Simulation summary

Crystal	Space group	Theory	Result
GaCdON	Pca2_1, no. 29	r²SCAN	splitting of the top two valence bands 0.00 eV
LaSc2Ir9	R-3m	r²SCAN	volume 17 Å³ per atom
dhcp praseodymium	P6_3/mmc, no. 194	r²SCAN	average Bader volume per Pr atom 36.7 Å3
Ti2BiN	P63/mmc	r²SCAN	hyperbolic spectral bandwidth Δ(ħω) 0.00 eV; average interband ε₂ between 800 and 2500 nm 39
SrRh2Bi2	P21/m	r²SCAN	hyperbolic spectral bandwidth Δ(ħω) 0.00 eV; average interband ε₂ between 800 and 2500 nm 36
ZrAuRbTe3	P2_1/m, no. 11	r2SCAN+rVV10	effective mass of holes in the b direction 0.18 m₀; effective mass of holes in the [101] direction 0.87 m₀; hole effective mass at 12° from [10−1] 5.5 m₀
InPd4Ca2As3	P-4m2, no. 115	r²SCAN	stiffness coefficient c11 119 GPa; stiffness coefficient c12 68.1 GPa; stiffness coefficient c13 90.1 GPa; stiffness coefficient c33 147 GPa; stiffness coefficient c44 28.3 GPa; stiffness coefficient c66 29.8 GPa
AlCuTeSe	Cc, no. 9	r²SCAN	3d orbital population per Cu atom (occupied states) 9.8; occupied Cu 3d band center relative to the valence band maximum -1.84 eV; 3p orbital population per Al atom (occupied states) 1.7; 5s orbital population per Te atom (occupied states) 1.7; occupied Te 5s band center relative to the valence band maximum -11.76 eV; 5p orbital population per Te atom (occupied states) 4.5
ZrCuAl	P-62m	r²SCAN	Zr-4d N(EF) per eV per Zr atom 0.68; Cu-3d N(EF) per eV per Cu atom 0.11; Al-3p N(EF) per eV per Al atom 0.19
Hf3Fe2Pd2As4	Pm	r²SCAN	bare plasma frequency ωpl 1.31 eV; RMS Fermi velocity 2.82 ×10⁵ m/s; product of resistivity and mean free path 84.8 ×10⁻¹⁶ Ω m²; lowest free-carrier plasma energy 0.84 eV; Drude plasma energy (maximum over directions) 1.57 eV; resistivity–mean free path product along the best axis 59.7 ×10⁻¹⁶ Ω m²
Ni3PdN	Cmmm	r²SCAN	formation energy per atom 0.0 eV/atom
AuC3NH5Cl	P2_1/m, no. 11	HSE06	calculated E_gap 4.4 eV